DFT results

Formula; Symmetry; Case; Theory; Remark; Result
Nb; Im-3m; Ir diffusion via vacancies, substitutional on the Nb site, paired with V_Nb; RPBE on r2SCAN geometries; not checked against measurements; "3D migration barrier 1.79 eV; E_saddle,max (solute hops) − E_min (solute–vacancy pair) 1.79 eV; solute–vacancy binding energy (positive = attractive) 0.25 eV"
gas-phase insertion Mo((CH3)3CN)2Cl2 + SiCl2 → Mo((CH3)3CN)2(SiCl3)Cl; -; -; PBE0-D3(BJ)//ωB97X-D3(BJ); the same calculation in ωB97M-V missed its lab check on transition metals' reaction enthalpies; ΔH_rxn at 298 K -170.9 kJ/mol
a-In–Ga–Zn–O with cation ratio In:Ga:Zn = 5:1:6; -; "O atom (neighbours Ga at 1.87 Å (which has 3 O), Zn at 1.92 Å (4 O), Zn at 2.04 Å (5 O), In at 2.43 Å (6 O); 2.78 Å from the defect) at an O vacancy holding one H (charge 0; as H on metal; the missing O was bonded to 1 In, 1 Ga and 1 Zn; nearest metals Zn at 1.7 Å, Ga at 1.8 Å, In at 2.3 Å, Zn at 3.4 Å and Zn at 3.5 Å)"; r²SCAN; "a learned potential made the glass; it may ionize in a larger cell; this form is never the stable one in HSE06"; "s-channel spin population in the atom's projector augmented-wave sphere 0.004 electrons; p-orbital spin population in the atom's PAW sphere 0.053 electrons"
bare alpha-Al2O3(0001); -; reaction Al* + 3 HCl(g) + 2 CH3CN(g) → Al vacancy holding 3 H + AlCl3(CH3CN)2(g) at a top Al atom (originally bonded to 3 O), in-plane supercell area: 1.37 nm2; RPBE//r2SCAN+rVV10; not checked against measurements; overall reaction energy per removed atom -2.31 eV
monoclinic HfO2; P21/c; vanadium (V, which isn't a vacancy) on Hf's site, charge +2, spin 1/2, about C1 symmetry, nucleus: Hf with 7 O at 2.02 to 2.21 Å, 2.19 Å from the atom with the most spin; DD-PBE0 on HSE06 geometries; a lower, rearranged state exists; N↑ − N↓ in the atom's Voronoi cell -0.011 electrons
amorphous InGaZnO4 bearing 6.9 OH groups per square nanometer; -; "surface Ga atom (bonded to 3 O, and to O of the adsorbate; 1.5 Å below the adsorbate-free surface's top heavy atom) beside the adsorbed product of the step O-Ta(NtBu)(NEt2)2* + H2O → O-Ta(NtBu)(NEt2)(OH)* + HNEt2 (earlier: Ta(NtBu)(NEt2)3 binds at O-H and loses NEt2 as HNEt2), coverage 0.86 × 10¹⁴ cm⁻²"; r2SCAN ΔSCF on r2SCAN+rVV10 geometries; "its lab check passed, but had no case like this; one small patch, and a learned potential made the glass; the surface is metastable, as it has a lower form; the product may have lower forms"; "Ga 2p3/2 BE shift from the substrate signal 0.54 eV; Ga 2p3/2 XPS shift due to initial-state effects, measured from the substrate's own peak 0.21 eV; ΔBE_final(Ga 2p3/2) vs. substrate peak 0.33 eV"
rearranged form of bare β-Si3N4(0001); -; one impact of a neutral 25 eV Ar atom, incident along the normal, aimed at a point 0.1 Å from the middle of the widest gap between the top atoms, on a line that passes 0.24 Å from N 1.7 Å below the top and 1.54 Å from Si 1.9 Å below the top, slab at 0 K, depths below the host's highest atom, negative above it; r2SCAN molecular dynamics; one trajectory, not a mean; "kinetic energy carried by the projectile 70.8 fs into the trajectory 0.80 eV; kinetic energy carried by the projectile 98.5 fs into the trajectory 1.32 eV; kinetic energy carried by the projectile 135 fs into the trajectory 3.22 eV; kinetic energy carried by the projectile 151.8 fs into the trajectory 3.51 eV; kinetic energy carried by the projectile 167.9 fs into the trajectory 3.61 eV; kinetic energy carried by the projectile 201.4 fs into the trajectory 3.68 eV"
intermediate of the gas-phase silylation Ir(EtCp)(CO)2 + SiH4 → Ir(SiH3)(CO)2 + EtCpH; -; "singlet, whose only reacting bonds are the old Ir-C and the new Ir-Si; EtCpH: 1-ethylcyclopentadiene"; ωB97X-D3(BJ); -; "Ir-C bond length (bond that breaks during the reaction) 2.19 angstrom; Mayer bond order of the Ir–C bond broken in the reaction 1.12; H-Si bond length (bond that breaks during the reaction) 2.55 angstrom; Mayer bond order of the H–Si bond broken in the reaction 0.08; iridium–silicon distance for the bond that the reaction forms 2.33 angstrom; Mayer bond index of the Ir-Si bond that the reaction creates 0.94"
O vacancy with 2 N replacing 2 neighboring O near the a-SiO2/a-InGaZnO4 interface (model 2); -; 1.3 Å from interface 2 on the amorphous InGaZnO4 side; TASK; "one site in one model; the glass itself may hold the carrier; the defect moves or rebonds away from this site; includes a wider rearrangement of the stack; an unsure charge correction; the same calculation in HSE06 missed its lab check"; (+6/+5) charge transition level above the VBM of amorphous InGaZnO4 0.33 eV
NH3-facilitated reaction of water with SiHF2-SiH3 (a silicon cluster model) that breaks the Si–Si bond in aqueous solution; -; with 3 extra explicit water molecules and 1 M etchant, via an associative route; LC-ωPBE-D3(BJ)/SMD//B3LYP-D4; this method missed its lab check; "maximum Gibbs energy rise from the reactants or any minimum to a later transition state at 25 °C 70.2 kJ/mol; lg(k/s⁻¹) per bond from Eyring theory at 25 °C and c(etchant) = 1 mol/L 0.5"
solution-phase oxidation by ClO⁻ of the Ge–Si linkage in GeH2(OH)–SiH3 (a cluster mimicking SiGe, with water as solvent); -; with 3 extra water molecules treated explicitly, 1 mol L⁻¹ etchant, oxidation via a multistep mechanism; LC-ωPBE-D3(BJ)/SMD//B3LYP-D4; "this method missed its lab check; no saddle was found, so a constrained structure stands in for it"; G(TS1) − G(separated reactants) for Ge–O formation at 25 °C 41.7 kJ/mol
elementary step Al(CH3)F2* → AlF2* + CH3* on RuAl(110) with mixed Al/Ru termination; -; -; harmonic transition-state theory on optB88-vdW//rev-vdW-DF2; the same calculation in rev-vdW-DF2 missed its lab check on barriers; "log10 k_fwd (s⁻¹) at 200 °C 12.3; log10 k_fwd (s⁻¹) at 300 °C 12.3; log10 k_fwd (s⁻¹) at 400 °C 12.4; log10 of the reverse rate constant in s⁻¹ at 300 °C, per site at unit coverages 11.9; base-10 logarithm of the reactive sticking coefficient at 300 °C 0.0"
a-In–Ga–Zn–O with cation ratio In:Ga:Zn = 2:1:1; -; "Zn atom (neighbours O at 1.86, 1.94, 2.05 and 2.12 Å; nearest metal Zn at 2.71 Å; 2.72 Å from the defect) at an O vacancy (charge +2; the missing O was bonded to 2 In, 1 Ga and 1 Zn; nearest metals In at 2.1 Å, Ga at 2.4 Å, In at 2.7 Å, Zn at 2.7 Å and In at 3.5 Å)"; LAK on r2SCAN geometries; "such values missed their lab check; a learned potential made the glass"; "nuclear quadrupole coupling constant C_Q of ⁶⁷Zn -26.9 MHz; quadrupolar asymmetry parameter ηQ 0.89"
the aqueous equilibrium [Ce(H2O)8]³⁺ + C2H3O3⁻ ⇌ [Ce(C2H3O3)(H2O)7]²⁺ + H2O; -; ligand, in any protonation state: glycolate; r2SCAN-D4/SMD//B3LYP-D4 with 12 explicit outer waters; "the same calculation in ωB97M-V/SMD missed its lab check; the method's mean absolute error on like measurements is 2.9 log units; Ce's f orbital was held fixed, which can move it by several kJ/mol"; base-10 logarithm of the binding constant K at 25 °C 3.1
Pca2₁ Hf0.5Zr0.5O2 with 12.5% Eu on cation sites, compensated by vacancies on 3.12% of O sites; -; stress-free, Hf14Zr14Eu4O62 SQS supercell, one configuration; r2SCAN+rVV10; -; "average Bader charge of Eu 2.21 e; average Bader charge of Hf 2.72 e; average Bader charge of Zr 2.68 e; average Bader charge of O -1.36 e"
first saddle point for aqueous HF etching of the Si-C bond of Si(OH)3-CH3, modelling a low-k organosilicate; -; "no further explicit waters, etchant at 1 mol/L, associative path; at this point: Si-F forms and H transfer"; ωB97M-V/SMD//B3LYP-D4; -; "Wiberg bond index of the Si–C bond to the leaving group 0.83; intrinsic atomic orbital partial charge on the central silicon atom 1.85 e; IAO charge on the leaving C -0.93 e; bond order (Wiberg) of the nascent Si–F bond 0.20"
reaction Ru(cymene)(tmm)* → Ru(cyclo[C(C(CH3)2)CHCHC(CH3)CHCH])(tmm)* + H* on Ru(0001) precovered with 7.5 O per nm²; -; 1.59 nm² cell, cymene: p-cymene, tmm: trimethylenemethane; rev-vdW-DF2; the barrier may be too high, as the path starts above the reactants' lowest state; "C–H distance in the transition state, breaking bond 1.82 angstrom; transition-state imaginary-mode wavenumber with immobile slab atoms, sign dropped 325 1/cm; net adsorbate charge at the transition state from Bader analysis 0.20 e; ΔZPE‡ (forward) -0.22 eV"
monoclinic ZrO2; -; Hf substituting for Zr paired with C substituting for O (Hf_Zr–C_O), charge -1, spin 1/2, on the O site with 4 Zr at a mean 2.21 Å, about C1 symmetry, nucleus: O with 2 Zr at 2.05 to 2.06 Å and 1 Hf at 2.16 Å, 2.95 Å from the atom with the most spin; HSE; this charge is never the stable one; "¹⁷O A_iso -6.82 MHz; uniaxial hyperfine constant b of the oxygen-17 nucleus (A∥ = a + 2b) -3.38 MHz; ¹⁷O CQ -0.66 MHz; electric field gradient asymmetry parameter 0.55; N↑ − N↓ in the atom's Voronoi cell 0.022 electrons; net s-electron spin within the atom's projector augmented-wave sphere 0.001 electrons"
pristine β-Ga2O3(010); -; "surface Ga atom (bonded to 5 O; 1.7 Å below the adsorbate-free surface's top heavy atom) beside the adsorbed product of the step TiCl4 → TiCl3* + Cl*, coverage 0.73 × 10¹⁴ cm⁻²"; HSE06 ΔSCF on r2SCAN+rVV10 geometries; "its lab check passed, but had no case like this; the surface is metastable, as it has a lower form; its calibration, in a metal, may not carry over; the product may have lower forms"; Ga 2p3/2 BE (vs. E_vac of the adsorbate-free surface, one-point calibration to experiment) 1124.04 eV
amorphous Ta2O5 bearing 4.7 OH groups per square nanometer; -; "Cl atom (no bond to the surface; accepting 3 H bonds from O) of reacted SiCl4 (split into Cl3Si (on O) and Cl (with no bond to the surface)), coverage 0.79 × 10¹⁴ cm⁻²"; HSE06 ΔSCF on r2SCAN+rVV10 geometries; "its lab check passed, but had no case like this; one small patch, and a learned potential made the glass; the surface is metastable, as it has a lower form; other products may be lower"; Cl 2p3/2 BE (vs. E_vac of the adsorbate-free surface, one-point calibration to experiment) 201.50 eV
tetragonal SrTiO3; -; Ag substituting for Ti (Ag_Ti), charge -2, spin 1/2, about Ci symmetry, nucleus: Ti with 6 O at 1.80 to 2.02 Å, 3.89 Å from the atom with the most spin, mean of 2 alike; HSE; "not checked against measurements; some of the distortion may be the host's own"; "CQ(⁴⁷Ti) -31.2 MHz; electric field gradient asymmetry parameter 0.62"
bare ZrN(100); -; ordered monolayer of the phosphonic acid C18H39O3P (R-PO(OH)2 → RPO3H* + ½ H2, R = octadecyl), 3.82 molecules per nm², 2 per cell; BEEF-vdW on rev-vdW-DF2 geometries; "this kind of calculation missed its lab check; such changes were mostly too negative"; ΔWF upon coating 0.32 eV
clean (111) surface of rhodium; -; Cl atom (bonded to 3 Rh of the surface) of the adsorbed product of the step MoOCl4 → MoOCl3* + Cl*, coverage 1.01 × 10¹⁴ cm⁻²; r2SCAN on r2SCAN+rVV10 geometries; the product may have lower forms; "ground-state Bader charge of Cl -0.40 e; final-state Bader charge of Cl, including the core-hole charge 0.00 e; adsorbate Bader electron gain in the core-hole state (overstates charge transfer) 0.68"
AlN; -; As substituting for Al (As_Al), charge +1, spin 1/2, about Cs symmetry, nucleus: Al with 4 N at 1.88 to 1.90 Å, 8.01 Å from the atom with the most spin, mean of 2 alike; HSE; this charge is never the stable one; "quadrupole coupling constant CQ(²⁷Al) 1.76 MHz; electric field gradient asymmetry parameter 0.74; N↑ − N↓ in the atom's Voronoi cell 0.002 electrons; net s-electron spin within the atom's projector augmented-wave sphere 0.001 electrons; p-orbital spin population in the atom's PAW sphere 0.001 electrons"